Task: estimate the HSE06 on r²SCAN geometries result for a Ga atom (bonded to 4 O; 3.57 Å from the defect) at an O vacancy holding one H (charge +1; as H on metal; the missing O was bonded to 2 Ga and 1 Zn; nearest metals Ga at 1.7 Å, Zn at 1.8 Å, Ga at 3.0 Å, Zn at 3.3 Å and Ga at 3.5 Å) in amorphous Ga-Zn-O with Ga:Zn = 2:1 (remark: such values missed their lab check; a learned potential made the glass).
Answer: quadrupole interaction constant C_Q of the ⁷¹Ga nucleus -7.1 MHz

Q: What does r²SCAN with semicore states give for a Ga atom (bonded to 4 O at 1.84 to 1.96 Å) in amorphous InGaZnO_x (In/Ga/Zn molar ratio 2/3/1) (defect-free, melt-quenched sample 3) (remark: such values missed their lab check; a learned potential made the glass)?
A: The quadrupole interaction constant C_Q of the ⁷¹Ga nucleus is -26.0 MHz.

Q: What does LAK on r²SCAN geometries give for a Ga atom (bonded to 4 O; 2.46 Å from the defect) at interstitial H (charge +1; as a hydroxyl; nearest metals Ga at 2.4 Å, Ga at 2.5 Å, Ga at 2.5 Å, Ga at 2.6 Å and Ga at 3.0 Å) in amorphous Ga2O3 (remark: such values missed their lab check; a learned potential made the glass)?
A: The quadrupole interaction constant C_Q of the ⁷¹Ga nucleus is -7.6 MHz.

Task: estimate the r²SCAN with semicore states result for a Ga atom (bonded to 4 O at 1.86 to 1.87 Å) in amorphous In-Ga-O with In:Ga = 1:5 (defect-free, melt-quenched sample 8) (remark: such values missed their lab check; a learned potential made the glass).
Answer: quadrupole interaction constant C_Q of the ⁷¹Ga nucleus -17.2 MHz

Q: What does LAK on r²SCAN geometries give for a Ga atom (bonded to 4 O at 1.83 to 1.95 Å) in amorphous In-Ga-O with In:Ga = 1:2 (defect-free, melt-quenched sample 3) (remark: such values missed their lab check; a learned potential made the glass)?
A: The quadrupole interaction constant C_Q of the ⁷¹Ga nucleus is 22.7 MHz.

Q: What does r²SCAN with semicore states give for a Ga atom (bonded to 5 O at 1.90 to 1.95 Å) in amorphous Ga-Zn-O with Ga:Zn = 5:1 (defect-free, melt-quenched sample 5) (remark: such values missed their lab check; a learned potential made the glass)?
A: The quadrupole interaction constant C_Q of the ⁷¹Ga nucleus is 19.6 MHz.

Task: estimate the LAK on r²SCAN geometries result for a Ga atom (bonded to 4 O; 3.42 Å from the defect) at an O vacancy (charge +2; the missing O was bonded to 2 In and 1 Zn; nearest metals In at 2.3 Å, Zn at 2.6 Å, Zn at 2.8 Å, In at 2.9 Å and Zn at 3.2 Å) in amorphous InGaZnO_x (In/Ga/Zn molar ratio 2/1/2) (remark: such values missed their lab check; a learned potential made the glass).
Answer: quadrupole interaction constant C_Q of the ⁷¹Ga nucleus 18.5 MHz

Q: What does DFT-r2SCAN give for a Ga atom (bonded to 5 O; 2.44 Å from the defect) at an O vacancy holding one H (charge +1; as H on metal; the missing O was bonded to 2 Ga; nearest metals Ga at 1.8 Å, Ga at 2.4 Å, Zn at 2.7 Å, Ga at 2.9 Å and Zn at 3.0 Å) in amorphous InGaZnO_x (In/Ga/Zn molar ratio 1/4/1) (remark: such values missed their lab check; a learned potential made the glass)?
A: The quadrupole interaction constant C_Q of the ⁷¹Ga nucleus is 29.4 MHz and the electric-field-gradient (EFG) asymmetry η is 0.16.